DFT results

According to HSE06+D3(BJ), trigonal Zr2W2S7Se (P3m1) has a formation energy of -1.17 eV per atom.

According to DFT-PBEsol, CaCuGe (P63/mmc) has a formation energy of -0.45 eV per atom.

At the SevenNet-l3i5 (machine-learned potential) level, GaIn4N5 (I4/m) shows a formation energy of 0.24 eV per atom.

According to vdW-DF3-opt2, orthorhombic Al4N3P (Pmm2) (remark: doubtful: it includes the strain energy of another functional's geometry) has a formation energy of -1.16 eV per atom.

According to DFT-PBEsol, tetragonal SnLaO (P4/nmm) has a formation energy of -2.25 eV per atom.

According to r2SCAN+SOC, monoclinic Cd2CaK2Te4 (C2/m) (remark: doubtful: it includes the strain energy of another functional's geometry) has a formation energy of -1.12 eV per atom.

According to PET-OMAD-S (machine-learned potential), rhombohedral Al4CdAs4Te (R3m) has a formation energy of -0.37 eV per atom.

At the DFT-r2SCAN level, orthorhombic dibarium stannate (Pbam) shows a formation energy of -2.46 eV per atom.